Simulation summary

AM05 predicts that Ti2Pt2SiGe [P-4m2] has a harmonic mean of the directional hole effective masses of 0.705 m_0.

PBEsol predicts that beta-tridymite silica [P63/mmc] (remark: doubtful) has a harmonic mean of the directional hole effective masses of 1.450 m_0.

r2SCAN gives GaAlAsP [Cm] (uniaxial strain ∥ [100]: +3%) a harmonic mean of the directional hole effective masses of 0.255 m_0, a strain energy of 7.755 meV atom⁻¹ and a σ_uniaxial (tensile > 0) of 3.846 GPa.

RPBE predicts that zinc-blende CdS [F-43m] has a harmonic mean of the directional hole effective masses of 0.327 m_0. In the lab, CdS (phase not stated) shows a hole mass of 0.8 m_e (weighted average).

PBE gives AsNbO4 [Cmmm] a harmonic mean of the directional hole effective masses of 1.437 m_0.

LDA gives AuCu5Br6 [P3m1] a harmonic mean of the directional hole effective masses of 0.547 m_0.

LDA predicts that Cs2AgYF6 [Fm-3m] (remark: doubtful) has a harmonic mean of the directional hole effective masses of 2.162 m_0.

LDA predicts that Sr2ZrHfO6 [P4/mmm] (remark: doubtful) has a harmonic mean of the directional hole effective masses of 1.199 m_0.